Calculated properties

1. gas-phase dissociative ionization e⁻ + VO(OMe) → VO + OCH3⁺ (rearranged) + 2 e⁻: CCSD(T)//ωB97X-D3(BJ) (remark: not checked against measurements; some of this molecule's thresholds have a large triples correction) thermochemical threshold energy at 0 K 11.25 eV